Simulation summary

DFT-r2SCAN run on CuF8Mg2Sr (Cmmm, orthorhombic) finished: V/N = 13.0 A^3/atom
GFN1-xTB (tight binding) run on GaInP2 (P3m1, trigonal), -4.5% biaxial strain in (0001), no Poisson relaxation finished: strain energy Es = 56.21 meV atom⁻¹, ⟨σ∥⟩ (tension positive) = -9.166 GPa
MACE-MPA-0 (machine-learned potential) run on Sc6GeTe3Se2 (C2/m) finished: V/N = 23.2 A^3/atom
DFT-r2SCAN run on AlMn5Si2 (I4/mmm, tetragonal), using the Mn5Ga2Al cell parameters (remark: doubtful: it relaxed to a cell whose proportions differ from the given one's by over 8%) finished: magnetization M = 1.87 Bohr magnetons per atom